Relaxed structures from a DFT study of Co on Mg's site in MgZn7Se8 (F-43m)

They can include metastable forms and reference structures, such as a clean host or a free molecule. Learned potentials proposed many of the starting structures, and made any amorphous part.

A periodic cell (CoMg3Se32Zn28, charge +1, atomic moments summing to 3.5 μB), relaxed in r2SCAN:
64
Lattice="0 11.4043 0 -11.4043 0 0 0 0 11.4043" pbc="T T T"
Zn -2.833 2.828 0.021
Zn -8.575 8.57 0.024
Se -10.027 1.376 1.403
Se -4.282 1.428 1.42
Se -7.178 4.22 1.444
Se -1.421 4.282 1.419
Se -9.973 7.118 1.422
Se -7.118 9.98 1.42
Se -1.355 10.046 1.39
Se -4.211 7.188 1.452
Zn -2.843 0.022 2.833
Zn -0.021 2.84 2.837
Zn -11.378 8.559 2.833
Zn -8.562 11.38 2.837
Zn -5.718 2.845 2.855
Zn -8.554 5.678 2.854
Zn -2.856 5.698 2.857
Zn -5.701 8.543 2.857
Se -7.18 1.447 4.227
Se -9.954 4.221 4.228
Se -1.447 7.183 4.216
Se -4.219 9.953 4.218
Se -1.419 1.425 4.274
Se -4.277 4.271 4.27
Se -7.13 7.123 4.269
Se -9.975 9.981 4.275
Mg -5.697 0.001 5.696
Zn -8.549 2.85 5.696
Zn -2.857 2.851 5.709
Mg -11.4 5.706 5.696
Zn -5.698 5.702 5.697
Zn -8.548 8.542 5.709
Zn -2.857 8.542 5.692
Zn 0.001 11.401 5.701
Se -9.978 1.425 7.123
Se -7.12 4.279 7.12
Se -4.272 7.127 7.128
Se -1.42 9.982 7.123
Se -4.22 1.451 7.175
Se -1.445 4.226 7.168
Se -9.951 7.181 7.177
Se -7.176 9.957 7.171
Zn -5.693 2.853 8.542
Zn -8.546 5.705 8.542
Zn -2.854 5.685 8.547
Zn -5.715 8.545 8.547
Zn -8.559 0.022 8.566
Zn -11.381 2.845 8.564
Zn -0.023 8.56 8.567
Zn -2.843 11.38 8.566
Se -7.117 1.436 9.974
Se -1.368 1.381 9.995
Se -4.217 4.218 9.953
Se -9.966 4.284 9.973
Se -1.425 7.122 9.98
Se -7.185 7.186 9.953
Se -10.023 10.033 9.997
Se -4.279 9.976 9.979
Co -11.396 0.007 11.391
Zn -5.705 0.001 11.399
Zn -8.575 2.827 11.386
Zn -11.399 5.694 11.399
Mg -5.7 5.703 11.402
Zn -2.832 8.57 11.382

A periodic cell (CoMg3Se32Zn28, charge +3), relaxed in r2SCAN:
64
Lattice="0 11.4043 0 -11.4043 0 0 0 0 11.4043" pbc="T T T"
Mg -5.701 5.704 0.008
Zn -2.883 2.858 0.056
Zn -8.548 8.522 0.056
Se -10.093 1.314 1.337
Se -1.271 10.129 1.263
Se -4.299 1.418 1.408
Se -7.198 4.208 1.444
Se -1.435 4.274 1.423
Se -9.986 7.105 1.408
Se -4.194 7.21 1.425
Se -7.132 9.971 1.423
Zn -2.845 0.081 2.833
Zn -11.322 8.557 2.835
Zn -5.728 2.855 2.863
Zn -0.07 2.852 2.863
Zn -8.55 5.677 2.863
Zn -2.875 5.725 2.856
Zn -5.68 8.53 2.856
Zn -8.555 11.337 2.862
Se -7.198 1.447 4.215
Se -9.959 4.208 4.215
Se -1.444 7.209 4.186
Se -4.196 9.961 4.185
Se -1.427 1.426 4.286
Se -4.281 4.279 4.266
Se -7.127 7.124 4.266
Se -9.979 9.979 4.287
Zn -8.57 2.836 5.697
Zn -2.88 2.86 5.717
Zn -5.722 5.684 5.702
Mg -0.024 5.703 5.691
Zn -8.545 8.525 5.718
Zn -2.868 8.538 5.676
Mg -5.702 11.382 5.691
Zn -0.017 11.389 5.703
Se -10 1.404 7.123
Se -7.145 4.262 7.116
Se -4.281 7.124 7.113
Se -1.432 9.974 7.125
Se -4.233 1.453 7.185
Se -1.455 4.205 7.19
Se -9.953 7.173 7.184
Se -7.2 9.95 7.19
Zn -11.356 2.839 8.549
Zn -5.727 2.842 8.541
Zn -8.565 5.679 8.541
Zn -2.875 5.681 8.538
Zn -5.725 8.53 8.537
Zn -0.063 8.522 8.534
Zn -2.883 11.343 8.536
Zn -8.568 0.047 8.551
Se -4.233 4.205 9.937
Se -7.201 7.172 9.937
Se -7.142 1.411 9.982
Se -9.995 4.264 9.983
Se -1.423 7.112 9.97
Se -4.294 9.982 9.97
Se -1.352 1.309 10.085
Se -10.103 10.053 10.089
Zn -8.561 2.844 11.346
Zn -2.838 8.567 11.314
Co -11.374 0.036 11.366
Zn -0.016 5.679 11.396
Zn -5.727 11.39 11.397

A periodic cell (CoMg3Se32Zn28, charge +3, atomic moments summing to 1.9 μB), relaxed in r2SCAN with forces of up to 0.12 eV/Å left:
64
Lattice="0 11.4043 0 -11.4043 0 0 0 0 11.4043" pbc="T T T"
Zn -2.84 2.835 0.037
Mg -5.703 5.7 0
Zn -8.568 8.563 0.039
Se -10.028 1.374 1.367
Se -4.281 1.428 1.421
Se -7.181 4.218 1.443
Se -1.416 4.289 1.418
Se -9.974 7.119 1.422
Se -7.111 9.984 1.421
Se -1.355 10.048 1.376
Se -4.209 7.19 1.453
Zn -2.846 0.022 2.838
Zn -0.031 2.838 2.837
Zn -11.379 8.555 2.837
Zn -8.564 11.371 2.836
Zn -5.726 2.846 2.858
Zn -8.554 5.672 2.857
Zn -2.863 5.699 2.861
Zn -5.697 8.534 2.863
Se -7.185 1.448 4.218
Se -9.954 4.216 4.218
Se -1.446 7.184 4.214
Se -4.217 9.956 4.215
Se -1.42 1.429 4.276
Se -4.276 4.269 4.271
Se -7.132 7.124 4.271
Se -9.971 9.98 4.275
Zn -11.4 -0.001 5.701
Zn -8.544 2.856 5.69
Zn -2.863 2.85 5.719
Zn -5.702 5.698 5.7
Mg 0.001 5.702 5.699
Zn -8.549 8.537 5.72
Zn -2.87 8.53 5.685
Mg -5.702 11.403 5.7
Se -9.968 1.435 7.117
Se -7.118 4.282 7.121
Se -4.274 7.126 7.133
Se -1.421 9.982 7.114
Se -4.211 1.45 7.183
Se -1.443 4.221 7.177
Se -9.952 7.192 7.185
Se -7.181 9.959 7.178
Zn -5.688 2.856 8.54
Zn -8.543 5.713 8.54
Zn -2.858 5.677 8.548
Zn -5.723 8.542 8.548
Zn -8.561 0.028 8.565
Zn -11.374 2.84 8.564
Zn -0.035 8.561 8.566
Zn -2.841 11.369 8.565
Se -7.112 1.443 9.966
Se -1.357 1.385 10.013
Se -4.21 4.217 9.954
Se -9.956 4.288 9.963
Se -1.423 7.123 9.978
Se -7.187 7.193 9.955
Se -10.017 10.047 10.012
Se -4.276 9.978 9.976
Co -11.4 0.001 11.386
Zn -5.707 0.004 11.391
Zn -8.571 2.829 11.374
Zn -11.393 5.691 11.389
Zn -2.838 8.562 11.38

A periodic cell (CoMg3Se32Zn28, charge +3, atomic moments summing to 3.4 μB), relaxed in r2SCAN with forces of up to 0.12 eV/Å left:
64
Lattice="0 11.4043 0 -11.4043 0 0 0 0 11.4043" pbc="T T T"
Zn -2.842 2.835 0.019
Zn 0 5.69 0
Zn -8.569 8.561 0.022
Zn -5.709 11.399 0
Se -10.015 1.387 1.363
Se -4.282 1.43 1.421
Se -7.176 4.223 1.448
Se -1.42 4.283 1.419
Se -9.971 7.118 1.423
Se -7.117 9.981 1.42
Se -1.36 10.042 1.368
Se -4.209 7.191 1.454
Zn -2.846 0.029 2.84
Zn -0.026 2.833 2.832
Zn -11.373 8.555 2.839
Zn -8.568 11.376 2.831
Zn -5.722 2.846 2.862
Zn -8.552 5.675 2.861
Zn -2.863 5.693 2.862
Zn -5.706 8.536 2.863
Se -7.184 1.447 4.213
Se -9.954 4.216 4.215
Se -1.45 7.192 4.211
Se -4.208 9.951 4.212
Se -1.418 1.428 4.278
Se -4.273 4.269 4.273
Se -7.132 7.126 4.273
Se -9.972 9.981 4.278
Mg -5.702 0.002 5.701
Zn -2.863 2.846 5.715
Zn -8.545 2.854 5.69
Mg -11.4 5.7 5.701
Zn -5.698 5.702 5.69
Zn -8.554 8.536 5.717
Zn -2.861 8.538 5.707
Zn 0 11.4 5.704
Se -9.967 1.435 7.114
Se -7.116 4.284 7.109
Se -4.272 7.127 7.13
Se -1.415 9.987 7.126
Se -4.213 1.449 7.184
Se -1.446 4.223 7.174
Se -9.953 7.189 7.186
Se -7.179 9.956 7.176
Zn -5.694 2.864 8.533
Zn -8.536 5.706 8.534
Zn -2.865 5.675 8.546
Zn -5.725 8.534 8.546
Zn -8.567 0.021 8.569
Zn -11.381 2.836 8.567
Zn -0.023 8.563 8.572
Zn -2.839 11.381 8.57
Se -7.108 1.439 9.964
Se -1.365 1.393 10.023
Se -4.219 4.221 9.953
Se -9.962 4.292 9.963
Se -1.421 7.12 9.974
Se -7.183 7.185 9.954
Se -10.01 10.038 10.024
Se -4.28 9.98 9.972
Co -11.4 0.003 11.397
Zn -8.564 2.836 11.375
Mg -5.703 5.7 11.399
Zn -2.845 8.555 11.372

A periodic cell (CoMg3Se32Zn28, charge -1, atomic moments summing to 1.9 μB), relaxed in r2SCAN:
64
Lattice="0 11.4043 0 -11.4043 0 0 0 0 11.4043" pbc="T T T"
Zn -8.593 2.81 0.022
Zn -2.835 8.567 0.017
Co -0.071 11.329 0.065
Se -10.024 1.381 1.354
Se -4.261 1.424 1.414
Se -7.165 4.234 1.447
Se -1.411 4.279 1.411
Se -9.977 7.141 1.415
Se -7.123 9.989 1.414
Se -1.45 9.955 1.449
Se -4.243 7.156 1.459
Zn -8.598 0.034 2.79
Zn -11.372 2.804 2.791
Zn -5.697 2.841 2.829
Zn -8.56 5.7 2.828
Zn -2.839 5.687 2.838
Zn -5.712 8.559 2.838
Zn -0.018 8.568 2.835
Zn -2.837 11.385 2.837
Se -7.165 1.454 4.218
Se -9.948 4.235 4.219
Se -1.46 7.156 4.242
Se -4.246 9.94 4.244
Se -1.415 1.425 4.26
Se -4.272 4.269 4.271
Se -7.132 7.126 4.27
Se -9.974 9.986 4.258
Zn -11.395 0.004 5.696
Mg -5.705 0.005 5.704
Zn -8.561 2.839 5.682
Zn -2.831 2.842 5.696
Mg -11.396 5.698 5.703
Zn -5.704 5.695 5.702
Zn -8.558 8.568 5.696
Zn -2.84 8.56 5.71
Se -9.971 1.432 7.122
Se -7.128 4.269 7.127
Se -4.271 7.127 7.13
Se -1.415 9.989 7.122
Se -4.219 1.454 7.163
Se -1.449 4.235 7.164
Se -9.946 7.182 7.165
Se -7.167 9.951 7.167
Zn -2.791 0.034 8.596
Zn -5.684 2.839 8.561
Zn -0.02 2.812 8.591
Zn -8.558 5.714 8.558
Zn -2.829 5.703 8.558
Zn -11.372 8.61 8.595
Zn -5.695 8.57 8.558
Zn -8.591 11.383 8.59
Se -4.22 4.237 9.947
Se -7.166 7.183 9.945
Se -7.123 1.432 9.971
Se -1.355 1.384 10.021
Se -9.969 4.277 9.969
Se -1.415 7.142 9.976
Se -10.019 10.044 10.018
Se -4.258 9.987 9.974
Zn -5.697 0.004 11.394
Zn -2.793 2.806 11.371
Zn -11.394 5.703 11.393
Mg -5.704 5.699 11.395
Zn -8.596 8.61 11.372

A periodic cell (CoMg3Se32Zn28, atomic moments summing to 2.7 μB), relaxed in r2SCAN with forces of up to 0.12 eV/Å left:
64
Lattice="0 11.4043 0 -11.4043 0 0 0 0 11.4043" pbc="T T T"
Zn -2.831 2.829 0.006
Zn -8.575 8.573 0.007
Se -10.001 1.404 1.398
Se -4.276 1.425 1.421
Se -7.167 4.231 1.445
Se -1.422 4.28 1.422
Se -9.976 7.125 1.424
Se -4.223 7.176 1.446
Se -7.121 9.98 1.424
Se -1.391 10.012 1.391
Zn -2.827 0.004 2.827
Zn -5.71 2.845 2.846
Zn -0.006 2.829 2.83
Zn -8.554 5.687 2.845
Zn -2.849 5.706 2.848
Zn -5.692 8.549 2.847
Zn -11.399 8.577 2.827
Zn -8.576 11.397 2.829
Se -7.172 1.45 4.226
Se -9.949 4.228 4.228
Se -1.447 7.175 4.222
Se -4.225 9.952 4.224
Se -1.422 1.426 4.276
Se -4.272 4.273 4.27
Se -7.127 7.127 4.269
Se -9.973 9.977 4.276
Mg -5.697 0 5.696
Zn -8.556 2.841 5.695
Zn -2.848 2.845 5.709
Mg -11.4 5.705 5.696
Zn -5.701 5.698 5.699
Zn -8.554 8.55 5.709
Zn -2.848 8.55 5.69
Zn -11.402 11.401 5.7
Se -9.978 1.425 7.123
Se -7.126 4.272 7.124
Se -4.271 7.128 7.125
Se -1.424 9.979 7.12
Se -4.226 1.45 7.172
Se -1.446 4.23 7.166
Se -9.951 7.175 7.175
Se -7.171 9.954 7.169
Zn -8.572 0.003 8.572
Zn -11.4 2.831 8.573
Zn -5.697 2.842 8.554
Zn -8.556 5.702 8.554
Zn -2.847 5.687 8.552
Zn -5.711 8.551 8.552
Zn -0.007 8.574 8.575
Zn -2.829 11.397 8.576
Se -4.229 4.227 9.948
Se -7.176 7.174 9.949
Se -7.124 1.426 9.977
Se -1.398 1.404 10.001
Se -9.976 4.278 9.975
Se -1.425 7.125 9.975
Se -9.999 10.005 9.999
Se -4.277 9.977 9.973
Co -11.394 0.008 11.394
Zn -8.573 2.831 11.4
Zn -11.403 5.699 11.401
Mg -5.697 5.705 11.4
Zn -2.827 8.577 11.398
Zn -5.701 11.401 11.401

A periodic cell (CoMg3Se32Zn28, charge +2, atomic moments summing to 4.2 μB), relaxed in r2SCAN with forces of up to 0.12 eV/Å left:
64
Lattice="0 11.4043 0 -11.4043 0 0 0 0 11.4043" pbc="T T T"
Zn -2.837 2.832 0.014
Zn -0.004 5.692 -0.001
Zn -8.571 8.567 0.018
Se -10.013 1.389 1.362
Se -4.28 1.428 1.42
Se -7.171 4.227 1.446
Se -1.417 4.276 1.419
Se -9.974 7.119 1.421
Se -7.124 9.984 1.421
Se -1.369 10.034 1.361
Se -4.21 7.189 1.453
Zn -2.843 0.03 2.843
Zn -0.012 2.83 2.834
Zn -11.373 8.559 2.842
Zn -8.572 11.388 2.834
Zn -5.718 2.848 2.862
Zn -8.551 5.679 2.862
Zn -2.859 5.689 2.857
Zn -5.71 8.54 2.858
Se -7.18 1.446 4.218
Se -9.955 4.221 4.22
Se -1.451 7.189 4.21
Se -4.212 9.95 4.212
Se -1.42 1.43 4.281
Se -4.273 4.271 4.273
Se -7.13 7.127 4.273
Se -9.97 9.979 4.281
Mg -5.701 0.004 5.701
Zn -2.864 2.848 5.717
Zn -8.539 2.86 5.691
Mg -11.398 5.702 5.701
Zn -5.694 5.706 5.692
Zn -8.551 8.535 5.718
Zn -2.858 8.541 5.707
Zn -0.003 11.397 5.704
Se -9.967 1.436 7.111
Se -7.114 4.285 7.113
Se -4.273 7.127 7.129
Se -1.42 9.983 7.122
Se -4.218 1.447 7.182
Se -1.447 4.225 7.174
Se -9.955 7.184 7.186
Se -7.177 9.955 7.176
Zn -5.697 2.86 8.537
Zn -8.539 5.703 8.538
Zn -2.864 5.68 8.546
Zn -5.719 8.536 8.547
Zn -8.57 0.018 8.567
Zn -11.385 2.833 8.565
Zn -0.018 8.569 8.572
Zn -2.834 11.386 8.57
Se -7.112 1.434 9.968
Se -1.375 1.391 10.019
Se -4.221 4.221 9.953
Se -9.967 4.288 9.967
Se -1.422 7.119 9.971
Se -7.183 7.183 9.954
Se -10.012 10.028 10.02
Se -4.28 9.979 9.97
Co -11.401 0.002 11.398
Zn -8.565 2.837 11.381
Mg -5.701 5.702 11.398
Zn -2.843 8.557 11.37
Zn -5.706 11.395 11.403

A periodic cell (CoMg7Se64Zn56, charge +1, atomic moments summing to 3.5 μB), relaxed in r2SCAN:
128
Lattice="-11.4043 0 11.4043 0 11.4043 11.4043 -11.4043 11.4043 0" pbc="T T T"
Zn -2.825 2.829 0.005
Zn -8.579 8.582 0.003
Co -11.403 11.405 0.004
Zn -2.823 0 2.824
Zn -0.001 2.827 2.825
Zn -11.407 8.587 2.821
Zn -5.703 2.855 2.852
Zn -8.554 5.707 2.85
Zn -5.704 8.557 2.852
Se -4.274 4.273 4.277
Se -7.129 7.126 4.279
Se -9.984 9.98 4.272
Se -12.826 12.824 4.272
Zn -8.555 2.853 5.704
Zn -2.85 2.853 5.703
Zn -5.703 5.704 5.705
Zn -14.255 8.558 5.694
Zn -8.556 8.559 5.702
Zn -11.406 11.409 5.705
Se -7.131 4.273 7.132
Se -4.275 7.127 7.131
Se -12.833 9.974 7.13
Se -9.978 12.829 7.131
Se -9.947 7.16 7.161
Se -7.162 9.944 7.163
Se -15.649 12.86 7.16
Se -12.864 15.645 7.163
Zn -8.582 0 8.582
Zn -11.405 2.826 8.583
Zn -5.702 2.854 8.555
Zn -14.255 5.703 8.554
Zn -8.555 5.707 8.556
Zn -2.85 5.707 8.556
Zn -17.115 8.559 8.555
Zn -11.404 8.557 8.554
Zn -5.702 8.557 8.556
Zn -14.257 11.411 8.554
Zn -8.554 11.406 8.555
Zn -11.408 14.259 8.556
Se -9.944 9.942 9.945
Se -12.863 12.86 9.947
Se -15.646 15.646 9.948
Se -9.981 4.273 9.983
Se -12.832 7.127 9.98
Se -7.159 7.159 9.951
Se -15.683 9.975 9.98
Se -4.273 9.978 9.98
Se -18.536 12.827 9.981
Se -7.127 12.829 9.98
Se -9.978 15.679 9.98
Se -12.828 18.535 9.981
Zn -8.579 2.828 11.4
Zn -11.405 5.707 11.407
Zn -14.257 8.559 11.408
Zn -8.553 8.558 11.405
Zn -2.823 8.584 11.4
Zn -17.109 11.41 11.406
Mg -11.404 11.403 11.406
Zn -5.701 11.41 11.407
Zn -14.254 14.258 11.404
Zn -8.556 14.259 11.408
Mg -17.105 17.107 11.414
Zn -11.405 17.113 11.406
Se -12.829 4.272 12.83
Se -9.977 7.127 12.833
Se -18.536 9.977 12.831
Se -7.126 9.976 12.833
Se -21.417 12.792 12.795
Se -15.682 12.829 12.833
Se -4.272 12.828 12.831
Se -12.831 15.679 12.833
Se -9.98 18.535 12.83
Se -12.8 21.417 12.796
Se -15.649 7.159 12.862
Se -12.865 9.943 12.867
Se -9.946 12.86 12.865
Se -18.584 15.629 12.857
Se -7.162 15.645 12.863
Se -15.63 18.582 12.853
Zn -19.986 11.409 14.23
Zn -14.255 5.706 14.256
Zn -8.553 5.702 14.256
Zn -11.407 8.558 14.259
Zn -14.256 11.406 14.257
Zn -8.553 11.411 14.258
Zn -17.113 14.259 14.256
Zn -11.403 14.26 14.255
Zn -14.254 17.119 14.254
Zn -17.098 19.962 14.255
Se -15.647 9.944 15.649
Se -18.58 12.854 15.634
Se -21.355 15.629 15.631
Se -9.945 15.646 15.648
Se -12.854 18.58 15.633
Se -15.632 21.357 15.633
Se -12.861 7.158 15.651
Se -9.977 9.976 15.683
Se -12.832 12.83 15.682
Se -7.158 12.86 15.651
Se -15.679 15.679 15.68
Se -18.533 18.533 15.681
Zn -14.254 8.558 17.11
Mg -17.106 11.411 17.108
Zn -11.405 11.41 17.108
Zn -19.959 14.258 17.103
Zn -14.256 14.259 17.113
Mg -22.801 17.106 17.109
Zn -17.108 17.111 17.109
Mg -11.411 17.107 17.106
Zn -19.958 19.962 17.115
Mg -17.106 22.8 17.108
Se -12.826 9.98 18.539
Se -9.983 12.825 18.539
Se -18.536 15.677 18.537
Se -15.679 18.533 18.534
Se -15.631 12.854 18.583
Se -12.858 15.629 18.585
Se -21.358 18.581 18.583
Se -18.582 21.356 18.583
Zn -11.403 8.586 19.988
Zn -14.227 11.409 19.986
Zn -17.101 14.258 19.96
Zn -19.961 17.118 19.962
Se -12.796 12.79 21.423
Se -15.628 15.629 21.358
Se -18.581 18.58 21.36
Se -21.415 21.416 21.421
Mg -17.107 17.106 22.802

A periodic cell (CoMg7Se64Zn56, charge -1, atomic moments summing to 1.9 μB), relaxed in r2SCAN:
128
Lattice="-11.4043 0 11.4043 0 11.4043 11.4043 -11.4043 11.4043 0" pbc="T T T"
Zn -5.689 2.848 2.839
Zn -8.557 5.717 2.839
Se -4.274 4.28 4.274
Se -7.127 7.133 4.274
Se -9.977 9.985 4.269
Se -12.824 12.832 4.267
Zn -2.84 2.85 5.691
Zn -5.701 5.709 5.701
Zn -8.558 8.569 5.693
Zn -11.406 11.405 5.687
Se -7.126 4.28 7.127
Se -4.274 7.133 7.127
Se -12.833 9.977 7.128
Se -9.978 12.832 7.125
Se -9.942 7.163 7.156
Se -7.156 9.949 7.16
Se -15.647 12.868 7.155
Se -12.862 15.652 7.158
Zn -11.406 8.552 8.549
Zn -8.55 11.411 8.549
Zn -8.559 5.702 8.561
Zn -2.839 5.719 8.558
Zn -5.689 8.57 8.56
Zn -14.259 11.408 8.551
Zn -17.112 14.253 8.559
Zn -11.402 14.262 8.551
Se -7.153 7.164 9.944
Se -9.943 9.946 9.944
Se -12.861 12.864 9.947
Se -15.645 15.655 9.941
Se -9.974 4.275 9.977
Se -12.831 7.128 9.977
Se -15.682 9.98 9.977
Se -4.26 9.986 9.981
Se -18.535 12.835 9.976
Se -7.124 12.832 9.979
Se -9.979 15.686 9.979
Se -12.824 18.545 9.978
Zn -11.402 5.69 11.402
Zn -14.259 8.554 11.402
Zn -8.549 8.553 11.405
Zn -17.124 11.41 11.404
Mg -11.403 11.404 11.404
Zn -5.686 11.406 11.406
Zn -20.009 14.208 11.436
Zn -14.259 14.262 11.406
Zn -8.551 14.262 11.402
Mg -17.116 17.096 11.411
Zn -11.407 17.127 11.408
Zn -14.239 19.973 11.426
Co -11.522 22.731 11.486
Se -21.446 12.768 12.746
Se -12.824 4.268 12.829
Se -9.976 7.128 12.832
Se -18.543 9.983 12.828
Se -7.127 9.978 12.833
Se -15.683 12.835 12.832
Se -4.26 12.829 12.825
Se -12.833 15.684 12.834
Se -9.977 18.543 12.827
Se -15.65 7.16 12.862
Se -12.863 9.948 12.863
Se -9.946 12.865 12.863
Se -18.579 15.635 12.861
Se -7.157 15.65 12.862
Se -15.657 18.558 12.866
Se -12.853 21.339 12.873
Zn -14.244 5.699 14.245
Zn -17.114 8.569 14.244
Zn -20.015 11.452 14.192
Zn -22.762 14.201 14.191
Zn -14.236 22.79 14.243
Zn -11.403 8.554 14.259
Zn -14.258 11.411 14.258
Zn -8.55 11.408 14.259
Zn -17.12 14.26 14.26
Zn -11.406 14.263 14.259
Zn -19.956 17.098 14.258
Zn -14.264 17.113 14.264
Zn -17.105 19.954 14.262
Zn -11.415 19.967 14.252
Se -15.648 9.947 15.65
Se -18.579 12.856 15.635
Se -7.153 12.867 15.646
Se -21.355 15.634 15.634
Se -9.941 15.653 15.646
Se -12.861 7.16 15.651
Se -9.976 9.98 15.683
Se -12.831 12.834 15.684
Se -15.686 15.677 15.686
Se -18.538 18.53 15.685
Se -12.866 18.555 15.661
Se -15.654 21.347 15.655
Zn -14.243 8.569 17.115
Mg -17.105 11.418 17.104
Zn -11.403 11.41 17.124
Zn -19.954 14.261 17.095
Zn -14.259 14.261 17.119
Zn -8.558 14.253 17.111
Mg -22.794 17.108 17.105
Zn -17.11 17.107 17.11
Mg -11.408 17.098 17.115
Zn -19.958 19.959 17.119
Zn -14.262 19.953 17.106
Mg -17.116 22.801 17.116
Se -12.824 9.982 18.544
Se -9.974 12.835 18.535
Se -18.535 15.679 18.537
Se -15.685 18.53 18.539
Se -15.637 12.857 18.577
Se -12.862 15.642 18.574
Se -21.357 18.58 18.581
Se -18.58 21.353 18.58
Zn -14.193 11.451 20.007
Zn -11.428 14.222 19.997
Zn -17.095 14.261 19.955
Zn -19.955 17.123 19.956
Zn -14.258 17.099 19.956
Zn -22.759 20.027 20.017
Zn -17.119 19.958 19.959
Zn -20.008 22.783 20.009
Se -12.754 12.792 21.425
Se -15.635 15.637 21.357
Se -18.58 18.58 21.359
Se -21.444 21.472 21.449
Zn -14.193 14.211 22.768
Mg -17.105 17.109 22.796
Zn -20.015 20.026 22.765

A periodic cell (CoMg7Se64Zn56, atomic moments summing to 2.7 μB), relaxed in r2SCAN:
128
Lattice="-11.4043 0 11.4043 0 11.4043 11.4043 -11.4043 11.4043 0" pbc="T T T"
Zn -2.824 2.826 0.005
Zn -8.58 8.582 0.005
Co -11.404 11.402 0.002
Zn -2.824 0.009 2.825
Zn -0.005 2.827 2.825
Zn -11.402 8.584 2.826
Zn -8.58 11.406 2.827
Zn -5.703 2.854 2.852
Zn -8.555 5.707 2.851
Zn -2.852 5.705 2.853
Zn -5.705 8.557 2.852
Se -4.277 4.277 4.278
Se -7.129 7.129 4.278
Se -9.98 9.982 4.275
Se -12.829 12.831 4.276
Zn -8.555 2.853 5.705
Zn -2.851 2.854 5.703
Zn -5.704 5.705 5.704
Zn -14.254 8.558 5.701
Zn -8.555 8.558 5.703
Zn -2.852 8.557 5.705
Zn -11.405 11.407 5.704
Zn -8.556 14.256 5.701
Se -7.129 4.277 7.13
Se -4.277 7.129 7.131
Se -12.829 9.981 7.131
Se -9.981 12.83 7.132
Se -9.946 7.163 7.16
Se -7.162 9.946 7.163
Se -15.648 12.866 7.161
Se -12.866 15.649 7.164
Zn -8.58 0.008 8.58
Zn -11.404 2.829 8.581
Zn -5.704 2.853 8.556
Zn -14.254 5.703 8.556
Zn -8.556 5.705 8.556
Zn -2.85 5.707 8.555
Zn -17.11 8.56 8.557
Zn -11.404 8.555 8.555
Zn -5.702 8.558 8.555
Zn -0.005 8.582 8.579
Zn -14.257 11.408 8.555
Zn -8.553 11.406 8.554
Zn -2.826 11.406 8.581
Zn -11.407 14.259 8.555
Zn -5.7 14.256 8.557
Zn -8.557 17.112 8.558
Se -7.159 7.163 9.947
Se -9.943 9.946 9.944
Se -12.862 12.865 9.947
Se -15.646 15.65 9.945
Se -9.98 4.276 9.981
Se -12.83 7.131 9.982
Se -15.68 9.981 9.982
Se -4.274 9.982 9.981
Se -18.534 12.831 9.982
Se -7.131 12.83 9.982
Se -9.981 15.68 9.982
Se -12.829 18.537 9.981
Zn -8.58 2.83 11.404
Zn -11.406 5.704 11.406
Zn -14.256 8.557 11.407
Zn -8.554 8.555 11.405
Zn -2.826 8.584 11.403
Zn -17.109 11.407 11.407
Mg -11.404 11.403 11.406
Zn -5.703 11.407 11.406
Zn -14.257 14.258 11.405
Zn -8.554 14.259 11.407
Mg -17.105 17.107 11.414
Zn -11.406 17.11 11.406
Se -12.83 4.276 12.831
Se -9.981 7.131 12.831
Se -18.536 9.981 12.832
Se -7.13 9.981 12.83
Se -21.42 12.796 12.792
Se -15.68 12.83 12.831
Se -4.275 12.831 12.83
Se -12.829 15.68 12.83
Se -9.98 18.537 12.83
Se -12.796 21.42 12.796
Se -15.649 7.163 12.863
Se -12.866 9.946 12.866
Se -9.946 12.866 12.864
Se -18.583 15.634 12.863
Se -7.163 15.649 12.866
Se -15.631 18.585 12.861
Zn -8.555 5.703 14.254
Zn -11.407 8.557 14.257
Zn -5.701 8.558 14.255
Zn -14.256 11.407 14.256
Zn -8.555 11.409 14.258
Zn -17.11 14.258 14.255
Zn -11.405 14.258 14.257
Zn -14.255 17.112 14.255
Se -15.646 9.947 15.647
Se -18.58 12.863 15.633
Se -7.16 12.865 15.65
Se -21.351 15.633 15.63
Se -9.944 15.65 15.647
Se -12.859 18.584 15.632
Se -15.628 21.355 15.629
Se -12.862 7.163 15.65
Se -9.981 9.981 15.681
Se -12.83 12.83 15.681
Se -15.681 15.682 15.682
Se -18.533 18.534 15.683
Zn -8.556 8.56 17.111
Mg -17.106 11.413 17.108
Zn -11.406 11.407 17.109
Zn -14.254 14.258 17.111
Mg -22.8 17.106 17.108
Zn -17.108 17.109 17.108
Mg -11.413 17.107 17.107
Mg -17.105 22.8 17.107
Se -12.83 9.981 18.537
Se -9.981 12.831 18.536
Se -18.533 15.682 18.534
Se -15.682 18.534 18.534
Se -15.632 12.863 18.581
Se -12.862 15.633 18.583
Se -21.353 18.583 18.581
Se -18.583 21.355 18.584
Se -12.79 12.794 21.422
Se -15.629 15.632 21.353
Se -18.58 18.583 21.354
Se -21.418 21.421 21.419
Mg -17.106 17.106 22.801
